Computed values

BaAu3Si (I4mm), (100) surface, 4.7 Å film by PBEsol => calculated bandgap 0.00 eV
CrK2FrO4(100) (I-42m, No. 121), 12.7 Å film by PBEsol => calculated bandgap 0.00 eV
calcium peroxide (Pna21, No. 33) by TM => calculated bandgap 3.88 eV
IrPdCuGa (F-43m) by r²SCAN => calculated bandgap 0.00 eV
Hg6Mg4Te3S5Se2 (C2, No. 5) by HSE06 => calculated bandgap 1.10 eV
Zr3As2, thin (001)-oriented layer, about 10 Å thick by HSE06 => calculated bandgap 0.00 eV
GaCu2BaS4(100) (I-42m, No. 121), 6.3 Å film by HSE06 => calculated bandgap 0.00 eV
ScSe5 (Cmcm, No. 63), 2D form, 2 layers by rVV10 => calculated bandgap 0.00 eV
SnSi3C2Ge2 (P3m1), (11-20) surface, 9.0 Å film by PBEsol (remark: doubtful: the gap is so narrow that the bands may be crossed or inverted) => calculated bandgap 0.11 eV
Al3RhIr2Zr3(10-10) (P-62m, No. 189), 6.1 Å film by r²SCAN+SOC => calculated bandgap 0.00 eV
Zn3Ni2Pd2 (R-3m, No. 166) by r²SCAN => calculated bandgap 0.00 eV
SrGe2P2 (R-3m, No. 166), 2D form, 2 layers by rev-vdW-DF2 (remark: doubtful: the gap is so narrow that the bands may be crossed or inverted) => calculated bandgap 0.14 eV
Al2LuLaO6 (P4/mmm, No. 123) by r²SCAN => calculated bandgap 3.78 eV
Bi3In2Ca2, thin (001)-oriented layer, about 10 Å thick ({0001} on the underlying hexagonal axes) by HSE06 => calculated bandgap 0.00 eV
ScNaCs2H6 (Fm-3m, No. 225) by N12-SX => calculated bandgap 4.27 eV
AuSb2S2 (P21/m) by r²SCAN+SOC => calculated bandgap 0.00 eV
Cu2Ag2EuSrGe4 (C222, No. 21) by HSE06 => calculated bandgap 0.00 eV
Ta3Ge2(100) (P4/mbm, No. 127), 13.6 Å film by HSE06 => calculated bandgap 0.00 eV
Nb4GeSe8 (C2/m, No. 12) by r²SCAN+SOC => calculated bandgap 0.00 eV
BaSrAl4S8 (C222) by GW (G0W0 from PBE) => calculated bandgap 5.17 eV
Al3Ag(010) (Pmmn, No. 59), 4.0 Å film by optB88-vdW => calculated bandgap 0.00 eV
B2S2O9 (C2), sheet, 1 layer by HSE06+D3 => calculated bandgap 9.48 eV
NiV2Se4 (C2/m), (010) surface, 5.0 Å film by SG4 => calculated bandgap 0.00 eV
InGaAs2 (Pmc21, No. 26) by LDA => calculated bandgap 0.00 eV; vs experiment: Ga0.5In0.5As (alloy, F-43m): band gap = 0.72 eV (polycrystal, 300 K, direct, n = 5e16 to 2.5e18 cm-3, photoconductivity)